Computed values

Formula & Symmetry & Case & Theory & Work function [eV] \\
\hline
Mo5Ge3 & I4/mcm & (100) surface & r²SCAN & 4.05 \\
Y2Ni3Ir & R-3m, no. 166 & (21-31) slab, spin polarization neglected & GGA-PBEsol & 3.47 \\
La2Ga2Se & R-3m, no. 166 & (10-17) slab & r²SCAN+D4 & 2.96 \\
WB4 & P6_3/mmc, no. 194 & (10-11) slab & r²SCAN & 5.11 \\
Lu5In3 & P63/mcm & (0001) surface & r²SCAN & 3.20 \\
Hf2Pt3Zn & P-3m1, no. 164 & (01-12) slab & r²SCAN & 4.28 \\
Sn5SbTe4 & I4/mmm & (114) surface & r²SCAN & 4.50 \\
Sc3PtSi3 & Pnma, no. 62 & (001) slab & r²SCAN & 3.69 \\
hexagonal Laves phase MgIr2 & - & (10-10) slab & GGA-PBEsol & 4.26 \\
LiSn2Te3 & P-3m1, no. 164 & (10-13) slab & r²SCAN+rVV10 & 4.64 \\
FeCo & Fd-3m, no. 227 & (111) slab & r²SCAN & 4.05 \\
ThSc2Co9 & R-3m, no. 166 & (01-12) slab & r²SCAN & 3.99 \\